DFT results

We ran LDA on the (1 0 0) face of Ti-Ta-Zn compound Ti2Ta2Zn (Fmmm) (3.5 Å film) (remark: doubtful) and found that its DOS near E_F (about ±0.2 eV) is 1.435 states/eV per atom. We ran MS-PBEl on the (1 0 0) face of hafnium tungsten silicide Hf2WSi2 (P4/mbm) (6.6 Å film) and found that its DOS near E_F (about ±0.2 eV) is 0.884 states/eV per atom. We ran r²SCAN on the (11-20) face of Be-Hf compound Be2Hf (P6/mmm) (5.6 Å film) and found that its DOS near E_F (about ±0.2 eV) is 0.803 states/eV per atom. We ran r²SCAN+SOC on the titanium germanide Ti2Ge (P4/nmm) and found that its DOS near E_F (about ±0.2 eV) is 0.845 states/eV per atom.